DFT results

Within GGA-PBE, a (001) slab of alpha-tin (film thickness: 10.0 Å, termination: H) is found to have a film thickness t between the outermost non-hydrogen atom centers of 8.155 Å and a smallest separation between two non-hydrogen atoms of 2.852 Å.
Within GGA-PBE, a (11-20) slab of sodium bismuth sulfide in #166 (film 4.1 angstroms in thickness) is found to have an E_surf of 0.23 J m-2.
Within PBE0, a (001) slab of C2/c ferrous metasilicate clinopyroxene (film 9.9 angstroms in thickness) is found to have a magnetization M of 0.80 μB/atom.
ordered KBr0.5I0.5 in #123 was studied in GGA-PBE, where its volume per atom equals 36.7 Å³/atom.
Within r²SCAN+D3(BJ), Hg2CdSeTe2 in #156 is found to have a theoretical gap between the highest occupied and lowest unoccupied levels of 0.000 eV.
A (0001) slab of hcp copper (film 12.3 angstroms in thickness) was studied in GGA-PBE (remark: doubtful: it includes the strain energy of another functional's geometry), where its E_surf equals 1.28 J m-2. Experimentally, Cu (phase not stated) has a mean surface energy of 1.72 J/m² (at the melting point).
Within SevenNet-0 (machine-learned potential), neutral V_Hf (site 1 of 2) in ordered Hf0.75Zr0.25O2 in #25 (relative to the pure elements, supercell of 24 atoms) is found to have an E_form of 15.56 eV.
Within r²SCAN, a (100) slab of alpha-PbO2-type germania (film 4.3 angstroms in thickness) is found to have an E_surf of 1.65 J m-2.
Neutral V_Ge in GeSi2O6 in #5 (36-atom simulation cell) was studied in GGA-PBEsol, where its average outward movement of the atoms coordinating the defect site equals -0.150 Å and its largest displacement of a host atom equals 0.323 Å.
Li_Ag in GaMg2AgS4 in #31 (substituted fraction x = 1/4) was studied in PBE0@PBE, where its theoretical widest band gap in the vicinity of the Fermi level equals 4.285 eV and its theoretical gap between the highest occupied and lowest unoccupied levels equals 4.285 eV.
A sheet of 3R-TaS2 in R3m (3 layers) was studied in PBE+D3(BJ), where its mean nearest-neighbor separation equals 2.470 Å, its thickness between the outermost atoms equals 15.09 Å and its avg. interlayer spacing equals 5.973 Å.
Ti8C2SeS in #21 was studied in LDA, where its heat of formation equals -0.58 eV per atom.